First-principles data

1. methylated amorphous SiO2 (a model of SiOCH), with 2.8 Si-CH3 and 1.4 OH per nm², reaction O-H* + Ru(EtCp)2 → O-Ru(EtCp)* + EtCpH (Ru(EtCp)2 = bis(ethylcyclopentadienyl)ruthenium), 1.45 nm² cell, gas at 10 Pa: transition-state theory on optB88-vdW//r²SCAN+rVV10 (remark: r2SCAN+rVV10 missed its lab check on sticking probabilities; a higher saddle may lie on the way; one patch of a glass that a learned potential made; the slab may have a lower form) Arrhenius activation energy at 250 °C, relative to the adsorbed state 1.77 eV, log k (base 10, k in s⁻¹) for the surface reaction from the adsorbed state at 250 °C -4.9, lg(k_rev/s⁻¹), T = 250 °C 6.0, log10 of forward reaction events per site per second at 250 °C, disregarding the reverse reaction -8.5
2. amorphous Si3N4 with 4.3 NH2 and 4.3 NH per nm², reaction [C5H7O2]* + HfCp(NMe2)3 → NMe2* + [C5H7O2]Hf(C5H5)(NMe2)2 (HfCp(NMe2)3 = (cyclopentadienyl)tris(dimethylamido)hafnium) at a full inhibitor layer of acetylacetone (enol) (bound by Hacac + NH2* → C5H7O2* + NH3; 3.4 per nm²), 1.16 nm² cell, gas at 10 Pa: transition-state theory on rev-vdW-DF2//r²SCAN+rVV10 (remark: not checked against measurements; a structure isn't fully relaxed; from a constrained structure, not a true saddle; its edge-sharing tetrahedra may be unusually reactive; one patch of a glass that a learned potential made; other bonds change too; the slab has a lower form; with estimated vibrations) Arrhenius activation energy at 250 °C, relative to the adsorbed state 5.37 eV, log k (base 10, k in s⁻¹) for the surface reaction from the adsorbed state at 250 °C -38.6, log10 of the reactive sticking probability at 250 °C -54.7
3. clean Ru(0001), reaction Hf(MeCp)2Me(OMe) → C14H19HfO* + H* (by C-H scission; Hf(MeCp)2Me(OMe) = methoxo(methyl)bis(methylcyclopentadienyl)hafnium) at a full inhibitor layer of acetic acid (bound by AcOH → C2H3O2* + ½ H2; 7.6 per nm²), 1.57 nm² periodic slab, gas held at 10 Pa: transition-state theory on rev-vdW-DF2//r²SCAN+rVV10 (remark: not checked against measurements; from a constrained structure, not a true saddle; the inhibitors move aside, over an unknown barrier; with estimated vibrations) Arrhenius activation energy at 250 °C, relative to the adsorbed state 4.30 eV, log k (base 10, k in s⁻¹) for the surface reaction from the adsorbed state at 250 °C -31.0, log10 of the reactive sticking probability at 250 °C -46.1
4. amorphous Al2O3 with 7.2 OH per nm², reaction [C5H7O2]* + Mo(cht)(CO)3 → [C5H7O2]Mo(cht)(CO)2* + CO (Mo(cht)(CO)3 = tricarbonyl(cycloheptatriene)molybdenum) at a full inhibitor layer of acetylacetone (enol) (bound by Hacac + OH* → C5H7O2* + H2O; 3.6 per nm²), 1.11 nm² cell, gas at 10 Pa: transition-state theory on HSE06-D3(BJ)//r²SCAN+rVV10 (remark: not checked against measurements; an unconfirmed saddle; one patch of a glass that a learned potential made; the slab has a lower form; with estimated vibrations) Arrhenius activation energy at 250 °C, relative to the adsorbed state 1.74 eV, log k (base 10, k in s⁻¹) for the surface reaction from the adsorbed state at 250 °C -4.9, lg(k_rev/s⁻¹), T = 250 °C 10.1, log10 of the reactive sticking probability at 250 °C -17.8
5. a-HfO2 (6.7 OH/nm²), reaction O-H* + Hf(NMe2)4 → O-Hf(NMe2)3* + HNMe2 (Hf(NMe2)4 = tetrakis(dimethylamido)hafnium) at a full inhibitor layer of CF3COOH (bound by CF3COOH + OH* → C2O2F3* + H2O; 4.2 per nm²), less one molecule per cell,, 1.19 nm² periodic slab, gas held at 10 Pa: transition-state theory on HSE06-D3(BJ)//r²SCAN+rVV10 (remark: not checked against measurements; from a constrained structure, not a true saddle; one patch of a glass that a learned potential made; with estimated vibrations) Arrhenius activation energy at 250 °C, relative to the adsorbed state 0.75 eV, log k (base 10, k in s⁻¹) for the surface reaction from the adsorbed state at 250 °C 2.7, lg(k_rev/s⁻¹), T = 250 °C 10.2, log10 of the reactive sticking probability at 250 °C -9.1
6. pristine Si0.5Ge0.5(100) with tilted dimers in a p(2×2) arrangement, reaction SiH2Cl2 → SiH2Cl* + Cl*, 1.22 nm² periodic slab, gas held at 10 Pa: transition-state theory on optB88-vdW//r²SCAN+rVV10 (remark: r2SCAN+rVV10 missed its lab check on sticking probabilities; a lower path may exist; a lower, reacted state exists; one random arrangement of the alloy) Arrhenius activation energy at 250 °C, relative to the adsorbed state 0.24 eV, log k (base 10, k in s⁻¹) for the surface reaction from the adsorbed state at 250 °C 9.2, lg(k_rev/s⁻¹), T = 250 °C -2.2, log10 of forward reaction events per site per second at 250 °C, disregarding the reverse reaction 1.8
7. clean (001) surface of C54-TiSi2, reaction Hf(NMe2)4 → C8H23HfN4* + H* (by C-H scission; Hf(NMe2)4 = tetrakis(dimethylamido)hafnium) at a full inhibitor layer of acetylacetone (enol) (bound by Hacac → C5H7O2* + H*; 2.6 per nm²), 1.57 nm² periodic slab, gas held at 10 Pa: transition-state theory on optB88-vdW//r²SCAN+rVV10 (remark: not checked against measurements; the slab has a lower form; with estimated vibrations) Arrhenius activation energy at 250 °C, relative to the adsorbed state 1.72 eV, log k (base 10, k in s⁻¹) for the surface reaction from the adsorbed state at 250 °C -8.5, log10 of the reactive sticking probability at 250 °C -20.3
8. Cu2O(100) with 5.6 bridging OH per nm² (a model of copper's native oxide), carrying the product of O-H* + MoCl5 → O-MoCl4* + HCl, reaction MoCl4* + H2 → MoHCl3* + HCl, 1.43 nm² periodic slab, gas held at 10 Pa: transition-state theory on HSE06-D3(BJ)//r²SCAN+rVV10 (remark: not checked against measurements; a lower path may exist; its electronic state is in doubt) Arrhenius activation energy at 250 °C, relative to the adsorbed state 1.11 eV, log k (base 10, k in s⁻¹) for the surface reaction from the adsorbed state at 250 °C 0.9, lg(k_rev/s⁻¹), T = 250 °C 11.0, log10 of the reactive sticking probability at 250 °C -13.3
9. clean Cu(111), reaction Hf(NEtMe)4 → Hf(NEtMe)3* + NEtMe* (Hf(NEtMe)4 = tetrakis(ethylmethylamido)hafnium) at a full inhibitor layer of acetylacetone (enol) (bound by Hacac → C5H7O2* + ½ H2; 2.7 per nm²), 1.48 nm² periodic slab, gas held at 10 Pa: transition-state theory on rev-vdW-DF2//r²SCAN+rVV10 (remark: not checked against measurements; from a constrained structure, not a true saddle; the inhibitors move aside, over an unknown barrier; the top may be a constrained point on the way into the layer; with estimated vibrations) Arrhenius activation energy at 250 °C, relative to the adsorbed state 1.05 eV, log k (base 10, k in s⁻¹) for the surface reaction from the adsorbed state at 250 °C 3.0, log10 of the reactive sticking probability at 250 °C -8.9
10. bare W(110), reaction Mo(PhEt)2 → C16H19Mo* + H* (by C-H scission; Mo(PhEt)2 = bis(ethylbenzene)molybdenum) at a full inhibitor layer of ethanol (bound by EtOH → C2H5O* + ½ H2; 6.7 per nm²), less one molecule per cell,, 1.48 nm² cell, gas at 10 Pa: transition-state theory on rev-vdW-DF2//r²SCAN+rVV10 (remark: not checked against measurements; an unconfirmed saddle; the inhibitors move aside, over an unknown barrier; the reference layer relaxed to a lower form; with estimated vibrations) Arrhenius activation energy at 250 °C, relative to the adsorbed state 1.15 eV, log k (base 10, k in s⁻¹) for the surface reaction from the adsorbed state at 250 °C 0.6, lg(k_rev/s⁻¹), T = 250 °C 3.4, log10 of the reactive sticking probability at 250 °C -14.9
11. amorphous InGaZnO4 with 6.9 OH per nm², reaction HfCl4 → HfCl3* + Cl*, 1.16 nm² cell, gas at 10 Pa: transition-state theory on HSE06-D3(BJ)//r²SCAN+rVV10 (remark: r2SCAN+rVV10 missed its lab check on sticking probabilities; a lower path may exist; an unconfirmed saddle; includes a rearrangement of the surface; one patch of a glass that a learned potential made; other bonds change too; the adsorbed molecule has a nearly broken bond; the slab has a lower form; with estimated vibrations) Arrhenius activation energy at 250 °C, relative to the adsorbed state 1.52 eV, log k (base 10, k in s⁻¹) for the surface reaction from the adsorbed state at 250 °C -1.8, log10 of forward reaction events per site per second at 250 °C, disregarding the reverse reaction -1.8
12. bare TiN(100), reaction [C2H3O2]* + WF6 → F* + [C2H3O2]WF5* at a full inhibitor layer of acetic acid (bound by AcOH → C2H3O2* + ½ H2; 5.6 per nm²), less one molecule per cell,, 1.78 nm² cell, gas at 10 Pa: transition-state theory on rev-vdW-DF2//r²SCAN+rVV10 (remark: not checked against measurements; from a constrained structure, not a true saddle; with estimated vibrations) Arrhenius activation energy at 400 °C, relative to the adsorbed state 1.96 eV, log k (base 10, k in s⁻¹) for the surface reaction from the adsorbed state at 400 °C -1.4, log10 of forward reaction events per site per second at 400 °C, disregarding the reverse reaction -1.8
13. a-TiO2 (4.1 OH/nm²), reaction O-H* + Hf(NMe2)4 → O-Hf(NMe2)3* + HNMe2 (Hf(NMe2)4 = tetrakis(dimethylamido)hafnium) at a full inhibitor layer of (dimethylamino)trimethylsilane (bound by SiMe3(NMe2) + H* → SiC3H9* + C2H7N; 3.4 per nm²), less one molecule per cell,, 1.46 nm² periodic slab, gas held at 10 Pa: transition-state theory on HSE06-D3(BJ)//r²SCAN+rVV10 (remark: not checked against measurements; one patch of a glass that a learned potential made; with estimated vibrations) Arrhenius activation energy at 250 °C, relative to the adsorbed state 0.02 eV, log k (base 10, k in s⁻¹) for the surface reaction from the adsorbed state at 250 °C 8.9, lg(k_rev/s⁻¹), T = 250 °C 3.1, log10 of the reactive sticking probability at 250 °C -2.0